[DFT (PBEsol)] Q³ α-cristobalite SiO2(101) surface (4.9 SiOH nm⁻²), band of the free O-H stretch of weakly hydrogen-bonded OH2 bonded to Y (one mode per cell) at the reacting site after the step Y-O-H* + HfCl4 → Y-O-HfCl3* + HCl (earlier: YCp3 binds at O-H and loses Cp as CpH, then H2O replaces the grafted group's Cp with OH, releasing CpH (twice)), computational cell 1.6 nm² in area (remark: not checked against measurements; another conformer than in r2SCAN+rVV10; one OH had gained or lost an atom beforehand, which the equation doesn't show; the product may have lower forms; rough, from few k-points): IR band intensity per simulation cell (sum over both field directions parallel to the surface) = 100 km/mol